The reaction Ge-O-H* + SiH(NMe2)3 → Ge-O-SiH(NMe2)2* + HNMe2 (next cycle's ligand exchange; following O-H* + GeCl4 → O-GeCl3* + HCl and then O-GeCl3* + H2O → O-GeCl2(OH)* + HCl and then O-GeCl2(OH)* + H2O → O-GeCl(OH)2* + HCl and then O-GeCl(OH)2* + H2O → O-Ge(OH)3* + HCl; the grafted Ge is bonded to one O of the surface) on OH-terminated α-cristobalite SiO2(101) with 4.9 OH nm⁻² as single silanols (A_cell = 1.63 nm²) was studied in r2SCAN+rVV10, where its new Si-O bond length in the product equals 1.65 Å.